Within MACE-MPA-0 (machine-learned potential), a neutral interstitial boron atom in monoclinic Sc5Ir6Sn in C2/m (24-atom simulation cell, with respect to the elemental phases) is found to have a defect formation energy of 1.50 eV.